First-principles data

## B20 CoSi (space group P213)
r²SCAN results
T_vis (daylight, 10 nm thick film): 28 %
Q_LSP (−ε′/ε″) at 633 nm: 0.00
R(633 nm): 42 %
ΔR between polarizations at 633 nm: 0 points
mean imaginary relative permittivity ε″ due to interband transitions in the 800–2500 nm range: 27.6
average C_abs/V of a small sphere in water (λ = 700–1350 nm): 5.2 μm² per μm³

## InSr (space group Fdd2, #43)
r²SCAN results
T_vis (daylight, 10 nm thick film): 25 %
Q_LSP (−ε′/ε″) at 633 nm: 0.34
R(633 nm): 62 %
ΔR between polarizations at 633 nm: 6 points
mean imaginary relative permittivity ε″ due to interband transitions in the 800–2500 nm range: 32.2
average C_abs/V of a small sphere in water (λ = 700–1350 nm): 3.8 μm² per μm³

## Sc2TeSe (space group R3m)
r²SCAN results
T_vis (daylight, 10 nm thick film): 53 %
Q_LSP (−ε′/ε″) at 633 nm: 0.05
R(633 nm): 38 %
ΔR between polarizations at 633 nm: 17 points
CIELAB a* − b*: 3.0

## trigonal GST225
r²SCAN+D4 results
T_vis (daylight, 10 nm thick film): 9 %
bandwidth of hyperbolic dispersion: 0.00 eV
chroma C*: 1
perceptual lightness L*: 87
a* value: -1
color coordinate b*: -1

## InAsS (space group P21/m, #11)
r²SCAN+rVV10 results
T_vis (daylight, 10 nm thick film): 25 %
Q_LSP (−ε′/ε″) at 633 nm: 0.00
R(633 nm): 44 %
ΔR between polarizations at 633 nm: 13 points
CIELAB a* − b*: -1.0

## TaSe3 (space group P21/m)
r²SCAN results
T_vis (daylight, 10 nm thick film): 58 %
Q_LSP (−ε′/ε″) at 633 nm: 0.00
R(633 nm): 41 %
ΔR between polarizations at 633 nm: 40 points

## BiSb2Te3 (space group P-3m1, #164)
r²SCAN+rVV10 results
T_vis (daylight, 10 nm thick film): 7 %
Q_LSP (−ε′/ε″) at 633 nm: 0.00
R(633 nm): 70 %
ΔR between polarizations at 633 nm: 2 points
mean imaginary relative permittivity ε″ due to interband transitions in the 800–2500 nm range: 28.1
average C_abs/V of a small sphere in water (λ = 700–1350 nm): 1.6 μm² per μm³